First-principles data

r2SCAN+rVV10 predicts that RbLiP in I4/mmm has a formation energy per atom of -0.53 eV per atom.
DFT (r2SCAN) predicts that TiMnCo3Ge in P3m1 has a formation energy per atom of -0.38 eV per atom.
DFT (r2SCAN) gives CeFePN in P4/nmm a formation energy per atom of -1.17 eV per atom.
DFT (r2SCAN) gives LaMg2Si2 in P4/mmm a formation energy per atom of -0.53 eV per atom.